Computed values

amorphous In-Ga oxide (In:Ga = 2:1), O atom (bonded to 2 In and 2 Ga; 3.04 Å from the defect) at interstitial H (charge -1; as a hydroxyl; nearest metals Ga at 2.4 Å, In at 2.5 Å, In at 2.6 Å, In at 2.6 Å and In at 2.9 Å) by LAK on r²SCAN geometries (remark: such values missed their lab check; a learned potential made the glass; it may ionize in a larger cell; metals trap two of the electrons, and in HSE06 such forms are almost never as stable as charge +1) => ¹⁷O quadrupolar coupling constant C_Q 3.44 MHz
amorphous In-Ga-Zn oxide (In:Ga:Zn = 2:3:1), O atom (bonded to 2 In, 1 Ga and 1 Zn; 2.60 Å from the defect) at an O vacancy with one H 5.5 Å away (charge +1; as H on metal; the missing O was bonded to 1 In and 2 Ga; the metals nearest to the vacant site are Ga at 1.8 Å, Ga at 2.1 Å, In at 2.3 Å, Ga at 2.8 Å and Ga at 3.3 Å) by r²SCAN (remark: such values missed their lab check; a learned potential made the glass) => ¹⁷O quadrupolar coupling constant C_Q 2.69 MHz, electric field gradient asymmetry parameter 0.81
a-InGaZnO (In:Ga:Zn = 1:4:1), O atom (bonded to 1 In, 1 Ga and 2 Zn at 1.97 to 2.30 Å), quenched sample no. 6, free of defects by HSE06 on r²SCAN geometries (remark: such values missed their lab check; a learned potential made the glass) => ¹⁷O quadrupolar coupling constant C_Q -2.05 MHz
non-crystalline Ga-Zn oxide of metal composition Ga:Zn = 1:1, O atom (bonded to 3 Ga; 3.62 Å from the defect) at an O vacancy (charge +2; the missing O was bonded to 3 Ga; nearest metals Ga at 1.8 Å, Ga at 1.8 Å, Ga at 2.3 Å, Zn at 3.3 Å and Zn at 3.4 Å) by r²SCAN (remark: such values missed their lab check; a learned potential made the glass; includes a lasting rearrangement of the glass) => ¹⁷O quadrupolar coupling constant C_Q 5.86 MHz, electric field gradient asymmetry parameter 0.32